| Formula | Space group | Functional | Result |
|---|---|---|---|
| Mn2TlAsTe | #107 | HSE06 hybrid DFT | formation enthalpy -0.5 eV per atom |
| Eu5Au11In4 | #87 | DFT (PBE) | mean atomic volume 23 Å³/atom |
| Zr2Mo3Fe | #194 | r2SCAN meta-GGA | magnetic moment per atom 0.0 μB/atom |
| MgH2 | #141 | HSE06 hybrid DFT | calculated direct gap E_g^dir 5.79 eV |
| inverse spinel CoFe2O4 | #74 | HSE06 hybrid DFT | calculated band-gap energy 2.0 eV |
| Cs2Cd3Se4 | #72 | r²SCAN+rVV10 | formation enthalpy -1.1 eV per atom |
| V5SnB2 | I4/mcm | DFT (PBE) | crystallographic density D_x 6.50 g/cc; energy relative to the most stable decomposition products 106 meV atom⁻¹; E_coh 5.70 eV per atom; total DOS at the Fermi energy 0.63 per eV per atom |
| CsGeBr3 | R3m | vdW-DF-cx | mean atomic volume 65 Å³/atom |